DFT results

RPBE at r2SCAN's lattice run on wurtzite AlN in P63mc, C on N's site next to Ti on Al's site, charge -1, Cs symmetry finished: average distance between the defect C atom and 3 neighboring Al atoms = 1.906 Å